Compound  Space group  System  experiment  Method  Remark  Result
orthorhombic LiBC2O4F2  Cmcm, no. 63  N dopant on an O site (site 1 of 2), 1-in-16 replacement  -  r2SCAN meta-GGA  -  net spin magnetic moment per cell 1 μB; largest local spin magnetic moment μ_spin 0.445 μB
CoCr2Se4  C2/m  (110) surface, 6.8 Å film  -  r2SCAN meta-GGA  -  E_vac − E_F 5.11 eV
tetragonal Pu2Rh2In  P4/mbm, no. 127  -  -  DFT-LDA  -  magnetic moment 1.92 μ_B/atom
(001)-oriented tetragonal Ag8In surface  I4/mmm, no. 139  8.3 Å thin film  -  HSEsol  -  E_vac − E_F 4.30 eV
Ca3Ni7Si2  R-3m  -  -  MACE-MPA-0 (machine-learned potential)  -  volume 15.0 Å³/atom
cubic cadmium oxide  Pm-3n, no. 223  -  CdO (phase not stated): optical gap 2.1 eV (table mostly from optical gaps)  DFT (PBEsol)  -  calculated electronic band gap 0.24 eV
(10-11)-oriented rhombohedral Sn4SbP2 surface  R-3m, no. 166  10.5 Å thin film  -  optB88-vdW  -  E_vac − E_F 4.62 eV
(100)-oriented tetragonal Mn2Fe5Co surface  I4mm, no. 107  3.9 Å thin film  -  HSE06 hybrid DFT  doubtful: it includes the strain energy of another functional's geometry  surface energy γ 1.60 J/m²
tetragonal Ti2ZrCo3  P4/mmm, no. 123  -  -  HSE12  -  electronic DOS in a window of about ±0.4 eV centered on the Fermi energy 0.404 states/eV per atom
orthorhombic Mo3ReSe8  Imm2, no. 44  -  -  HSE12s  -  electronic DOS in a window of about ±0.4 eV centered on the Fermi energy 0.190 states/eV per atom
NiAs-type titanium monoselenide  P63/mmc, no. 194  -  -  vdW-DF-cx  -  electronic DOS in a window of about ±0.4 eV centered on the Fermi energy 0.706 states/eV per atom
zircon-type yttrium orthovanadate  -  Ta dopant on an Y site, 1-in-6 replacement  -  DFT (PBEsol)  -  a-axis length 7.011 Å; cell length c 6.219 Å; mean dopant-site bond length (CN = 8) 2.152 Å; relative change in mean atomic volume -3.036 %